Calculated properties

At the PBEsol on HSE06 geometries level, the point defect Pt_Ga in wurtzite GaN (P6₃mc) (charge +1, spin 1, about Cs symmetry, nucleus: Ga with 4 N at 1.94 to 1.95 Å, 3.28 Å from the atom with the most spin, mean of 2 alike) (remark: the ground state is unsure; rough, as it's sensitive to the k-mesh; the isotropic part lacks core polarization) shows an A_iso(⁶⁹Ga) of -2.05 MHz and a ⁶⁹Ga anisotropic hyperfine parameter b (A∥ = a + 2b) of 1.40 MHz.

At the DFT-HSE06 level, the point defect Sr_Ga in beta-Ga₂O₃ (charge +1, spin 1, on the Ga site with 6 O at a mean 2.00 Å, about Cs symmetry, nucleus: Ga with 4 O at 1.82 to 1.87 Å, 2.9 Å from the atom with the most spin, mean of 2 alike) (remark: a lower, rearranged state exists; the isotropic part lacks core polarization) shows an A_iso(⁶⁹Ga) of -18.3 MHz and a ⁶⁹Ga anisotropic hyperfine parameter b (A∥ = a + 2b) of -0.38 MHz.